Computed values

| crystal | symmetry | case | theory | remark | result |
|---|---|---|---|---|---|
| MgAgBi | P4/nmm | germanium dopant on a bismuth site, 1 of 8 replaced | DFT (r2SCAN) | - | DOS near E<sub>F</sub> (about ±0.4 eV) 0.207 states/eV per atom |
| Nb<sub>2</sub>RhAu<sub>2</sub> | Immm | neutral niobium antisite on the gold site, supercell size: 35 atoms | hybrid DFT (HSE06) | - | DOS near E<sub>F</sub> (about ±0.4 eV) 0.545 states/eV per atom |
| Sr2Mg2SiGe | P4mm | Zn substituting for Mg, 1 in 8 | hybrid DFT (HSE06) | - | DOS near E<sub>F</sub> (about ±0.4 eV) 0.069 states/eV per atom |
| ZrNi<sub>6</sub>Ge<sub>6</sub> | P-31m | - | HSEsol | - | DOS near E<sub>F</sub> (about ±0.4 eV) 0.428 states/eV per atom |
| BaZn<sub>2</sub>GaP | I4mm | cesium dopant on a barium site, 1 of 5 replaced | optPBE-vdW | - | DOS near E<sub>F</sub> (about ±0.4 eV) 0.216 states/eV per atom |
| ZrTaSn<sub>2</sub>S<sub>8</sub> | P2/m | neutral tin self-interstitial, supercell size: 24 atoms | DFT (r2SCAN) | - | DOS near E<sub>F</sub> (about ±0.4 eV) 0.260 states/eV per atom |
| Zr<sub>2</sub>Pt<sub>2</sub>Te<sub>2</sub>SSe<sub>5</sub> | Pm | - | vdW-DF-cx | - | DOS near E<sub>F</sub> (about ±0.4 eV) 0.181 states/eV per atom |
| MgIr<sub>3</sub> | I4/mmm | neutral hydrogen at an interstitial site, supercell size: 32 atoms | HSEsol | - | DOS near E<sub>F</sub> (about ±0.4 eV) 0.469 states/eV per atom |
| TaNb<sub>2</sub>Ru<sub>5</sub> | Pbam | - | DFT (LDA) | - | DOS near E<sub>F</sub> (about ±0.4 eV) 0.580 states/eV per atom |
| MnRh6SiAs3 | P-6m2 | - | hybrid DFT (HSE06) | - | DOS near E<sub>F</sub> (about ±0.4 eV) 0.318 states/eV per atom; spin polarisation in the vicinity of the Fermi level -6.67 %; maximum local spin moment 4.631 μ_B |
| Hf3Ti2NbO10 | Cm | - | vdW-DF2 | - | DOS near E<sub>F</sub> (about ±0.4 eV) 0.286 states/eV per atom; spin polarisation in the vicinity of the Fermi level 42.53 %; maximum local spin moment 1.137 μ_B |
| Cu3Au-type TiPt<sub>3</sub> | - | lead dopant on a titanium site, 1 of 8 replaced | r²SCAN+rVV10 | doubtful | DOS near E<sub>F</sub> (about ±0.4 eV) 0.556 states/eV per atom |
| Y<sub>4</sub>CoGa<sub>3</sub> | Pmm2 | - | r²SCAN+rVV10 | - | DOS near E<sub>F</sub> (about ±0.4 eV) 0.874 states/eV per atom |
| Zr<sub>7</sub>Te | Fm-3m | - | DFT (r2SCAN) | - | DOS near E<sub>F</sub> (about ±0.4 eV) 1.125 states/eV per atom |
| TaRu<sub>6</sub>Al<sub>5</sub> | Cmmm | - | r²SCAN+SOC | - | DOS near E<sub>F</sub> (about ±0.4 eV) 0.597 states/eV per atom |
| MgPt<sub>12</sub>Ga<sub>3</sub> | P4/mmm | neutral platinum antisite on the gallium site (site 2 of 2), supercell size: 32 atoms | DFT (r2SCAN) | - | DOS near E<sub>F</sub> (about ±0.4 eV) 0.736 states/eV per atom |